Computed values

DFT-HSE06 run on BeInAlSiN4 [Pc] finished: ΔEf = -0.95 eV/atom
r2SCAN+U run on triclinic GaRuNbO₆ [P1̄, #2] finished: ΔEf = -2.11 eV/atom
r2SCAN+rVV10 run on tetragonal Al₂Sn₂O₅ [I4/mmm, #139] finished: ΔEf = -2.35 eV/atom
DFT-r2SCAN run on TaSi2 [Fddd], no spin finished: ΔEf = -0.43 eV/atom [expt.: TaSi2 (hexagonal, P6222): formation enthalpy = -119.2 kJ/mol]
r2SCAN+rVV10 run on monoclinic Al₄As₂Se₃ [Cm, #8] finished: ΔEf = -0.82 eV/atom
DFT-r2SCAN run on tetragonal TaMoCrC [P4/nmm, #129] finished: ΔEf = -0.34 eV/atom
SCAN run on BaSrCa2Si2 [Pmn21] finished: ΔEf = -0.50 eV/atom
r2SCAN+U run on calcium ferrite-type NaMn₂O₄ finished: ΔEf = -2.01 eV/atom
DFT-r2SCAN run on SrTiTeO5 [P21/m] finished: ΔEf = -2.51 eV/atom
DFT-r2SCAN run on trigonal La₂Cr₂B₃ [P3̄m1, #164] finished: ΔEf = -0.03 eV/atom
DFT-HSE06 run on triclinic Cu₅O₄F [P1̄, #2] finished: ΔEf = -0.83 eV/atom
DFT-HSE06 run on orthorhombic LiCuPO₄ [Pnma, #62] finished: ΔEf = -1.96 eV/atom
r2SCAN+rVV10 run on monoclinic YAgTa₂Te₆ [P2₁/m, #11] finished: ΔEf = -0.53 eV/atom
DFT-r2SCAN run on trigonal CaNdNi₆ [P3m1, #156] finished: ΔEf = -0.20 eV/atom
r2SCAN+rVV10 run on Ni2Zr(CN2)N2 [R-3m] finished: ΔEf = -0.30 eV/atom
r2SCAN+rVV10 run on GaC [P-1] finished: ΔEf = 0.03 eV/atom
DFT-r2SCAN run on BaSr3Pt5 [Pbcm] finished: ΔEf = -0.92 eV/atom
DFT-HSE06 run on tetragonal Ba₃Ta₄ReO₁₅ [P4/mbm, #127] finished: ΔEf = -2.88 eV/atom
r2SCAN+rVV10 run on HoCCl6 [C2/m] finished: ΔEf = -1.48 eV/atom
r2SCAN+rVV10 run on TiRuS3 [Pm] finished: ΔEf = -1.15 eV/atom
r2SCAN+rVV10 run on monoclinic CsCe(BO₃)(CO₃) [P2/c, #13] finished: ΔEf = -2.56 eV/atom
r2SCAN+U run on triclinic NiIn₂O₅ [P1̄, #2] finished: ΔEf = -1.44 eV/atom
DFT-r2SCAN run on orthorhombic SrCrCoPdP₃ [Cmc2₁, #36] finished: ΔEf = -0.63 eV/atom
DFT-r2SCAN run on rhombohedral Ba₄LaNi₃O₁₂ [R3̄m, #166] finished: ΔEf = -2.17 eV/atom